Calculated properties

underdense amorphous InGaZnO4 of density 4.75 g/cm³, In atom (bonded to 5 O; 3.05 Å from the defect) at interstitial H (charge -1; as H on metal; nearest metals In at 1.8 Å, Ga at 3.0 Å, Ga at 3.0 Å, In at 3.0 Å and Zn at 3.1 Å) | r2SCAN (remark: not checked against measurements; a learned potential made the glass; usually not the lowest form at this charge; without the cell's charged background, about 0.2 eV higher per unit of positive charge; with the core hole its sign may differ) | initial-state In 1s binding-energy shift (relative to its element's mean in the defect-free film) -0.37 eV | initial-state In 1s binding-energy shift (relative to the same atom without the defect) -0.05 eV